First-principles data

L12 Fe3Pt (space group Pm-3m) (+4.5% uniaxial strain along [110]) was studied in optB88-vdW, where its average v_F equals 3.091 10⁵ m/s, its electron spin polarization in an energy window around E_F equals -58.52 % and its largest single-site spin moment (m_max) equals 2.757 μ_B. In experiments on unstrained Fe3Pt (ordered fcc, Pm-3m), the ordered moment is 2.7 μB (for Fe).
Within HSE06, L12 Cu3Ag (space group Pm-3m) (remark: doubtful) is found to have an average v_F of 11.66 10⁵ m/s.
VZrInAl (space group #99) was studied in r2SCAN+SOC (remark: doubtful), where its average v_F equals 3.271 10⁵ m/s.
L1₂-ordered Pt3Ag was studied in HSEsol, where its average v_F equals 6.611 10⁵ m/s.
Within r2SCAN+rVV10, PtVGeSi (space group #99) (remark: doubtful) is found to have an average v_F of 3.380 10⁵ m/s.
InBi (space group #129) (ε_biax = +3% in the (100) plane) was studied in PBEsol+D3(BJ) (remark: doubtful), where its average v_F equals 6.648 10⁵ m/s.
Within TM, B19 VPt (ε_[100] = +2.4%, uniaxial) is found to have an average v_F of 3.098 10⁵ m/s, a strain energy E_s of 11.04 meV/atom and a stress along the uniaxial loading direction (positive for tension) of 9.412 GPa.
AgZnIn2 (space group #166) was studied in TM (remark: doubtful), where its average v_F equals 9.350 10⁵ m/s.
hcp Pt (space group #194) was studied in r²SCAN (remark: doubtful), where its average v_F equals 3.856 10⁵ m/s.
NiAs-type ScTe was studied in r²SCAN (remark: doubtful), where its average v_F equals 2.979 10⁵ m/s.
Within r2SCAN+SOC, PtCu3 (space group #221) (under uniaxial strain of +3% in the [110] direction, other dimensions fixed) (remark: doubtful) is found to have an average v_F of 5.275 10⁵ m/s.
Within r²SCAN, CV2 (space group P-3m1) (+1% biaxial strain in the (11-20) plane) is found to have an average v_F of 2.331 10⁵ m/s, a strain energy E_s of 3.350 meV/atom and a half-trace of the in-plane stress tensor (compression negative) of 4.901 GPa.
Within rev-vdW-DF2, TiSi (space group #123) (fixed TiAl cell) is found to have an average v_F of 4.425 10⁵ m/s, an elastic stiffness constant C11 of 179.1 GPa, an elastic stiffness constant C12 of 9.85 GPa, an elastic stiffness constant C13 of 53.75 GPa, an elastic stiffness constant C33 of 154.4 GPa and an elastic stiffness constant C44 of 33.07 GPa.
Within HSEsol, TaMoW2 (space group Fm-3m) (remark: doubtful) is found to have an average v_F of 9.452 10⁵ m/s.
Within HSE06, Ti3Sn (space group #221) (ε_biax = -1.6% in the (001) plane) is found to have an average v_F of 2.524 10⁵ m/s, a strain energy E_s of 2.233 meV/atom and a half-trace of the in-plane stress tensor (compression negative) of -1.390 GPa.
Sr2CoGe (space group #160) was studied in PBEsol+SOC (remark: doubtful), where its average v_F equals 2.531 10⁵ m/s.
LaBi (space group #123) was studied in r²SCAN (remark: doubtful), where its average v_F equals 3.481 10⁵ m/s.
Within v2-sregTM, RuIrCuZn (space group #216) (fixed FeIrCuZn cell) is found to have an average v_F of 2.374 10⁵ m/s.
LuPo (space group #194) was studied in HISS (remark: doubtful), where its average v_F equals 5.223 10⁵ m/s.
LaGe (space group #216) was studied in PBEsol (remark: doubtful), where its average v_F equals 3.878 10⁵ m/s.
RuPd3 (space group #221) was studied in PBEsol (remark: doubtful), where its average v_F equals 3.324 10⁵ m/s.
Within PBEsol, TaRu (space group #63) (fixed TaCu cell) (remark: doubtful) is found to have an average v_F of 3.551 10⁵ m/s.
Within LDA, In2CuSn (space group #225) (P = 4 GPa) (remark: doubtful) is found to have an average v_F of 8.213 10⁵ m/s.
Within PBEsol, TaCu2 (space group #71) is found to have an average v_F of 5.165 10⁵ m/s.
PdCd (space group #221) was studied in rev-vdW-DF2 (remark: doubtful), where its average v_F equals 7.853 10⁵ m/s.
LiFeSe2 (space group #166) was studied in r²SCAN, where its average v_F equals 2.334 10⁵ m/s and its electron spin polarization in an energy window around E_F equals -20.43 %.
Ti3Mo (space group #139) was studied in LDA, where its average v_F equals 2.181 10⁵ m/s.
Within PBEsol, RuGe (space group #194) (NiAs-type starting geometry) (remark: doubtful) is found to have an average v_F of 2.000 10⁵ m/s.
Within optB88-vdW, WPt3 (space group #166) (remark: doubtful) is found to have an average v_F of 5.064 10⁵ m/s.
HfN (space group #194) (ε_[0001] = -0.75%, uniaxial) was studied in r2SCAN+rVV10 (remark: doubtful), where its average v_F equals 5.159 10⁵ m/s.
Within HSE06, Hf2GaC (space group #160) (P = 4 GPa) is found to have an average v_F of 7.580 10⁵ m/s.
Ti3In (space group P4/mmm) was studied in HISS (remark: doubtful), where its average v_F equals 4.466 10⁵ m/s.